Simulation summary

* BaCaSn2O6 (space group P4/mmm): rigid-ion Morse (force field) V/N 13 Å^3/atom
* Ge1 Ni1 Pt3 Si3 (space group #6): SevenNet-0 (machine-learned potential) V/N 15 Å^3/atom